Calculated properties

Within r2SCAN on r2SCAN+rVV10 geometries, one HF molecule in densified amorphous SiO2 (at one cell's lowest site, centred 2.6 Å from the nearest atom of the undisturbed glass, closest contact H to O 1.85 Å) (remark: not checked against measurements; the glass is a bond-switching model) is found to have a solution energy (relative to the free gas, negative if bound) of -0.31 eV. Within r2SCAN+rVV10, one Ne atom in HfO2 in non-crystalline form (most stable site in a single supercell, center 1.71 Å from the nearest unperturbed host atom, shortest guest–host distance d(Ne–O) = 2.43 Å) (remark: not checked against measurements; a learned potential made the glass; bonds of the glass change) is found to have a solution energy (relative to the free gas, negative if bound) of 0.97 eV and a vibrational zero-point contribution to the solution energy E_sol of 0.04 eV. Ag interstitial in a-TiN (relaxation started from the biggest holes in the network, averaged over sites) was studied in DFT-r2SCAN (remark: not checked against measurements; a learned potential made the glass; the glass settled further at some sites), where its solution energy with bulk silver as the reference state equals 1.96 eV. Within DFT-r2SCAN, Pd_Ru in ruthenium aluminide (RuAl) (space group No. 221) (remark: not checked against measurements) is found to have a defect formation energy of dissolved Pd, chemical potentials fixed by bulk Pd and bulk Ru of -0.97 eV.